Formula  Symmetry  Case  Theory  Remark  Result  expt.
Cd₄MgSe₅  R3̄m, No. 166  fixed Ca₄MgSe₅ cell  HSE  -  calculated minimum direct energy gap 0.890 eV  -
TlCdRhI₆  P312, No. 149  -  r2SCANh  -  calculated minimum direct energy gap 2.132 eV  -
K3LuBrCl5  P1  on the lattice of Rb3LuBrCl5  HISS  -  calculated minimum direct energy gap 6.544 eV  -
Be2SnGeP4  I-4  -  SCAN0  -  calculated minimum direct energy gap 2.619 eV  -
ScAgTe₂  P3̄m1, No. 164  -  GW (G0W0 from r2SCAN)  -  calculated minimum direct energy gap 1.825 eV  -
ZnO2  Pa-3  -4.5% biaxial strain in the (001) plane, other dimensions held  TASK  -  calculated minimum direct energy gap 3.566 eV  -
half-Heusler HfIrAs  F4̄3m, No. 216  -  HSE12s  -  calculated minimum direct energy gap 0.416 eV; reciprocal of the direction-averaged inverse hole effective mass 0.156 m₀  -
Al₄AsSb₃  P4̄m2, No. 115  ε_[100] = +1%, uniaxial  WC  -  calculated minimum direct energy gap 0.763 eV  -
LiSiNO  Pmmn, No. 59  -  BLYP  -  calculated minimum direct energy gap 3.695 eV  -
Cd2HgTe3  P3m1  -  LDA  doubtful: the gap is so narrow that the bands may be crossed or inverted  calculated minimum direct energy gap 0.057 eV  -
RbPSe₃  Immm, No. 71  -  HSEsol  -  calculated minimum direct energy gap 1.496 eV  -
Hf₃GeO₈  I4̄2m, No. 121  -  GLLB-SC  -  calculated minimum direct energy gap 7.691 eV  -
P  P2/m  +0.5% uniaxial strain along [010]  rVV10  doubtful: the gap is so narrow that the bands may be crossed or inverted  calculated minimum direct energy gap 0.170 eV  unstrained P (black phosphorus, orthorhombic, Cmce): band gap 0.34 eV (direct, bulk, approximate)
HfSnGe2O8  Cm  -  HSE03  -  calculated minimum direct energy gap 4.475 eV; G_Hill 70.08 GPa; aggregate Young's modulus Y (VRH) 187.4 GPa; polycrystalline Poisson's ratio ν (Hill average) 0.337; polycrystalline P-wave velocity 6.590 km s⁻¹; S-wave velocity of the polycrystalline material 3.269 km s⁻¹  -
wurtzite SiGe  P63mc  -  HSE  -  calculated minimum direct energy gap 1.154 eV  -
SnCl₃  C2/m, No. 12  external pressure of 8 GPa  LAK  doubtful: the cells may differ in a second way, such as a distortion that only some of them made, so their differences needn't come from the stated change  calculated minimum direct energy gap 2.339 eV  -